Simulation summary

Formula, Case, Method, Remark, Result
α-quartz SiO2(10-10) with a vicinal silanol density of 7.6 nm⁻², "etch step (*O)3SiF + Cl2(g) → (*O)2SiClF + *OCl (Cl2 breaking the Si-O back bond), cell area 1.31 nm²", r²SCAN+rVV10, the reference surface relaxed to a lower form, "zero-point vibrational energy (ZPVE) correction to the barrier height from the adsorbed state -0.05 eV; ZPE correction to the transition-state energy relative to the separated reactants -0.03 eV; zero-point energy term in the adsorption energy of the pre-reaction complex 0.02 eV; zero-point energy difference, product minus isolated reactants 0.02 eV"
the gas-phase insertion Pt(MeCp)(CH3)3 + SiHCl → Pt(SiHClCH3)(MeCp)(CH3)2, -, r²SCAN-D4//ωB97X-D3(BJ), the same calculation in ωB97M-V missed its lab check on activation energies, ΔH‡(298 K) relative to separated reactants on the singlet surface -23.3 kJ mol⁻¹